Calculated properties

Formula & Symmetry & Case & Theory & Remark & Result \\
\hline
SiCl$_2$ on the 0.25 ML hcp-O (2×2) precovered Ru(0001) surface & - & coverage 0.99 × 10¹⁴ cm⁻², molecular state & r2SCAN+rVV10 & a bond of the surface opens & shortest adsorbate–surface Cl–Ru distance 2.55 Å; shortest adsorbate–surface Si–Ru distance 2.32 Å; shortest adsorbate–surface Si–O distance 1.65 Å; largest change in silicon-chlorine bond length on adsorption 0.135 Å \\
tin-doped silicon (Fd-3m) with a substitutional dopant concentration of 2.3×10²⁰ cm⁻³ (0.463 at.%) & - & neutral dopants arranged periodically, cell fixed to the undoped r2SCAN cell & r2SCAN & - & average relative lattice constant change expected on relaxing the supercell 0.091 %; relative change in lattice parameter per unit dopant concentration 3.95 Å3 \\
In-Ga-Zn oxide (amorphous, 5:1:3 metal atomic ratio) & - & O atom (bonded to 3 In and 1 Zn; 3.34 Å from the defect) at an O vacancy (charge 0; the missing O was bonded to 2 In and 1 Zn; nearest metals In at 1.4 Å, In at 2.1 Å, Zn at 2.2 Å, In at 3.2 Å and Zn at 3.3 Å) & HSE06 on r2SCAN geometries & such values missed their lab check; a learned potential made the glass & C_Q(¹⁷O) 3.35 MHz \\
insertion reaction Ti(CH$_3$)Cl$_3$ + SiH$_2$ → Ti(SiH$_2$Cl)(CH$_3$)Cl$_2$ in the gas phase & - & - & transition-state theory with Eckart tunneling on PW6B95-D3(BJ)//ωB97X-D3(BJ) & the same calculation in ωB97M-V missed its lab check on rates; in ωB97M-V at 300 °C it's limited by collisions, so only an upper bound; overstated, as the saddle lies below the reactants; may be far slower at low pressure & log10 of the high-pressure-limit rate constant (cm³ molecule⁻¹ s⁻¹) at 100 °C -9.4; log10 of the high-pressure-limit rate constant (cm³ molecule⁻¹ s⁻¹) at 200 °C -9.3; log10 of the high-pressure-limit rate constant (cm³ molecule⁻¹ s⁻¹) at 300 °C -9.3; log10 of the high-pressure-limit rate constant (cm³ molecule⁻¹ s⁻¹) at 400 °C -9.2 \\
pristine Mo(110) & - & reaction [CH3S]* + Mo(CO)6 → [CH3S]Mo(CO)5* + CO at a full inhibitor layer of methanethiol (bound by MeSH → CH3S* + ½ H2; 7.8 per nm²), A = 1.54 nm², P = 10 Pa & transition-state theory on optB88-vdW//r2SCAN+rVV10 & not checked against measurements; a product has no bond to the surface, and might desorb; from a constrained structure, not a true saddle; with estimated vibrations & log10(net TOF / s⁻¹) at 150 °C, without competing reactions -20.8; log10(net TOF / s⁻¹) at 250 °C, without competing reactions -17.5; log10(net TOF / s⁻¹) at 350 °C, without competing reactions -15.3 \\
wurtzite zinc oxide & P6$_3$mc & magnesium-vacancy pair (Mg$_\text{Zn}$–V$_\text{Zn}$), charge 0, spin 1, about C1 symmetry, nucleus: Zn with 4 O at 1.93 to 2.01 Å, 2.01 Å from the atom with the most spin & HSE06 & - & quadrupole coupling constant of ⁶⁷Zn 16.6 MHz; η$_Q$ 0.08; spin-up minus spin-down electron count in the atom's Voronoi cell 0.008 electrons; local s-channel spin population (PAW-sphere projection) -0.005 electrons; local p-channel spin population (PAW-sphere projection) -0.006 electrons; integrated d spin density inside the atomic PAW sphere 0.019 electrons \\
diamond cubic Si & Fd-3m & In on Si's site next to a vacancy of Si, in the lowest form on its migration path & r2SCAN & this method missed its lab check & lowest principal elastic dipole moment at charge 0 (positive sign: defect expands the lattice) -16.5 eV; intermediate principal elastic dipole component, charge 0 (sign convention: positive = expansive) -5.0 eV; largest eigenvalue of the defect force-dipole tensor at charge 0 (positive when the defect expands the lattice) 0.7 eV \\
F adsorbed on clean Cu(110), coverage 1.4 nm⁻² & - & reaction 1/2 F2(g) → F(surface), surface area of 0.72 nm² per cell & RPBE//r2SCAN+rVV10 & r2SCAN+rVV10 missed its lab check & coverage-averaged reaction energy, 0 → this coverage -2.88 eV \\
hydrogen interstitial (H_i) in amorphous Ga$_2$O$_3$ & - & sample-averaged, Fermi level at the conduction band minimum (n-type limit), ½H$_2$ reference & HSE06 & a learned potential made the glass; not checked against measurements & min. E$_f$ over sites (charge state +1) -0.19 eV; minimum formation energy across sites in the -1 charge state, excluding non-hydride configurations at -1 0.12 eV \\
free-standing slab model of the anatase (I41/amd) TiO$_2$ (001) surface containing 6 cation layers & - & 2×2 cell of area 57 Å², 2 O added to each side in a peroxo configuration & one-shot HSE06 on r2SCAN+rVV10 orbitals and geometries & not checked against measurements; the k-mesh can miss a band edge & average ionization potential of the two surfaces 7.62 eV \\
the gas-phase dissociative electron attachment e⁻ + tBuCHO → tBu⁻ + HCO & - & parent molecule: 2,2-dimethylpropanal & ωB97M-V//ωB97X-D3(BJ) & not checked against measurements & thermochemical threshold at 0 K 3.53 eV \\
gas-phase dissociative electron attachment e⁻ + Ni(CO)2(SMe2) → Ni(CO)2⁻ + Me2S & - & - & ωB97M-V//ωB97X-D3(BJ) & not checked against measurements; the double hybrid and the other functionals disagree & thermochemical threshold at 0 K 0.60 eV \\